* interstitial H near the a-ZrO₂/a-Al₂O₃ interface, 0.3 Å deep in the amorphous Al₂O₃ measured from interface #2, number of bonds: 1 to O for charge +1 e, 2 to Zr for charge -1 e: TASK (remark: one site in one model; its depth differs with its charge; the same calculation in HSE06 missed its lab check) ε(+1/-1) − E_VBM, a-ZrO₂ 3.11 eV